Calculated properties

A Pb<sub>Sb</sub> center in IrHf<sub>6</sub>Sb<sub>2</sub> (P31m, no. 157) (1 in 6) was studied in DFT-HSE06, where its substitution energy E<sub>sub</sub> equals 1.46 eV. A Pb<sub>Ge</sub> center (site 2 of 4) in CuNiLa<sub>2</sub>Ge<sub>4</sub> (C2, no. 5) (1 in 16) was studied in r²SCAN+rVV10+SOC (remark: doubtful: it includes the strain energy of another functional's geometry), where its substitution energy E<sub>sub</sub> equals 0.92 eV. Within PET-OMat-S (machine-learned potential), a Br<sub>Se</sub> center (site 2 of 2) in Pb<sub>8</sub>S<sub>3</sub>Se<sub>4</sub>Te (P4/mmm, no. 123) (1 in 8) is found to have a substitution energy E<sub>sub</sub> of 0.01 eV. A Bi<sub>Ge</sub> center in PtPd<sub>3</sub>Ge<sub>2</sub> (C2/c, no. 15) (1 in 8) was studied in OFR2 (remark: doubtful: it includes the strain energy of another functional's geometry), where its substitution energy E<sub>sub</sub> equals 1.09 eV.